Ho3ScO6 (R-3, No. 148) by r2SCAN -> shear modulus 71 GPa, Young's modulus 186 GPa
BaCu2GeSe4 (P3121, No. 152) by strained cells' levels (r2SCAN, without spin-orbit coupling) -> holes' deformation potential 1.2 eV
Mo3N2 (R-3m, No. 166) by r2SCAN -> bulk modulus 339 GPa
CdAlSbTe (R3m) by r2SCAN -> lattice thermal conductivity in its best direction at 300 K by the Boltzmann equation in r2SCAN 9.76 W/(m K), rise in the lattice thermal conductivity in r2SCAN at 300 K with one isotope of each element 2.1 %